DFT (LDA) gives zincblende GeC (space group #216) (+3% biaxial strain parallel to (001), zero out-of-plane strain) an orientationally averaged effective hole mass (harmonic average) of 0.335 mₑ, a strain energy per atom of 28.34 meV per atom and an average in-plane stress (tensile positive) of 11.97 GPa.